Mg2NiH4 (P-42m) / r2SCAN meta-GGA / magnetic moment 0.0 Bohr magnetons per atom
Cu₃ZnSb₂ (P4̄m2, #115) / r2SCAN meta-GGA / magnetic moment 0.0 Bohr magnetons per atom
FeMoCl₆ (P2, #3) / r²SCAN+U+rVV10 / magnetic moment 0.2 Bohr magnetons per atom
BaAgCu₂O₄ (Cmmm, #65) / r²SCAN+rVV10 (remark: the magnetic order is undecided) / magnetic moment 0.0 Bohr magnetons per atom
Ti₃TaNb₄ (Im3̄m, #229) / DFT (PBE) / magnetic moment 0.0 Bohr magnetons per atom
TlTe (P6₃/mmc, #194) / r²SCAN+rVV10 / magnetic moment 0.0 Bohr magnetons per atom
CaPt₃BeGe (P6̄m2, #187) / r2SCAN meta-GGA / magnetic moment 0.0 Bohr magnetons per atom
Co2H (P-3m1) / r2SCAN meta-GGA / magnetic moment 1.1 Bohr magnetons per atom
ScIr2Al (Fm-3m) / r2SCAN meta-GGA / magnetic moment 0.0 Bohr magnetons per atom
As₃P (R3, #146) / r2SCAN meta-GGA / magnetic moment 0.0 Bohr magnetons per atom
MnNiIrAl (F4̄3m, #216) / r2SCAN meta-GGA / magnetic moment 1.2 Bohr magnetons per atom
Co₇Al (P6̄m2, #187) / r2SCAN meta-GGA / magnetic moment 1.4 Bohr magnetons per atom
K₂BaO₂ (I4̄2d, #122) / r2SCAN meta-GGA / magnetic moment 0.0 Bohr magnetons per atom
Tl₂Ge₂Se₅ (C2/c, #15) / HSEsol / magnetic moment 0.0 Bohr magnetons per atom
natisite-type Li₂TiSiO₅ / HSE06 hybrid DFT / magnetic moment 0.0 Bohr magnetons per atom
TaCr2B4P (P-6m2) / r2SCAN meta-GGA / magnetic moment 0.0 Bohr magnetons per atom